[r2SCAN molecular dynamics] F-Si(100)(2×1) with one Si-F bond on each dimer atom, one impact of a neutral 50 eV Ar atom, 0° incidence, aimed 0.1 Å from the midpoint of the widest opening between the uppermost atoms, line of flight 1.89 Å from a Si atom lying 1.2 Å beneath the top and 0.15 Å from another Si atom lying 2.5 Å beneath the top, T_slab = 0 K, depths below the topmost host atom (negative above) (remark: one trajectory, not a mean): kinetic energy of the impinging particle at a simulation time of 0.8 fs = 50.03 eV, kinetic energy of the impinging particle at a simulation time of 5 fs = 50.01 eV, kinetic energy of the impinging particle at a simulation time of 9.2 fs = 49.94 eV, kinetic energy of the impinging particle at a simulation time of 13.4 fs = 49.84 eV, kinetic energy of the impinging particle at a simulation time of 17.6 fs = 49.33 eV, kinetic energy of the impinging particle at a simulation time of 21.8 fs = 47.09 eV
[r2SCAN molecular dynamics] monolayer of WSe2, one impact of a neutral 5 eV O atom, incident along the normal, on a line that passes 0.51 Å from Se at the top and 1.48 Å from W 1.7 Å below the top, slab at 0 K, at the moment of the greatest force on the projectile (remark: the total energy wasn't well conserved; one trajectory, not a mean): projectile kinetic energy = 0.76 eV